Fe$_{3}$LaCa$_{2}$O$_{8}$ (#26)
functional: r²SCAN+U
number of 2p electrons per oxygen atom in filled states: 5.2
barycentre of the filled part of the O 2p band referenced to the valence band edge E$_{v}$: -2.71 eV

PdMgCaGe$_{2}$ (#119)
functional: r2SCAN
resistivity–mean free path product along the worst axis: 21.8 ×10⁻¹⁶ Ω m²

ZrFeNi4 (F-43m)
functional: r2SCAN
closest Ni–Ni contact distance: 2.35 Å
Fe–Ni nearest-neighbor distance: 2.78 Å
Zr–Ni nearest-neighbor distance: 2.78 Å

ThPu2N4 (Cmcm)
functional: r2SCAN
number of 5f electrons per plutonium atom in filled states: 5.0
Pu 5f-band center vs. E$_{F}$ (occupied states): -1.38 eV
number of 2p electrons per nitrogen atom in filled states: 3.8
N 2p-band center vs. E$_{F}$ (occupied states): -2.85 eV

BaCrIO6 (P312)
functional: r2SCAN
number of 5p electrons per barium atom in filled states: 5.9
barycentre of the filled part of the Ba 5p band referenced to the valence band edge E$_{v}$: -11.28 eV
number of 3d electrons per chromium atom in filled states: 4.1
barycentre of the filled part of the Cr 3d band referenced to the valence band edge E$_{v}$: -1.92 eV
number of 5p electrons per iodine atom in filled states: 1.4
barycentre of the filled part of the I 5p band referenced to the valence band edge E$_{v}$: -7.21 eV

SnAl$_{2}$Na$_{2}$O$_{6}$ (#162)
functional: r2SCAN
Al–O nearest-neighbor distance: 1.93 Å
Sn–O nearest-neighbor distance: 2.07 Å
Na–O nearest-neighbor distance: 2.42 Å

In$_{2}$CuCa (#63)
functional: r2SCAN
compression modulus: 58 GPa

Cu$_{2}$VO$_{7}$P (#8)
functional: r²SCAN+U
E$_{f}$: -1.85 eV/atom